{"compound": "NbMnBr4", "space_group": "P6_3mc", "method": "r2SCAN+U+rVV10", "largest atomic moment [μB]": 4.32, "magnetisation [T]": 0.00, "lead of parallel spins over the best other order [meV per magnetic atom]": -63.1}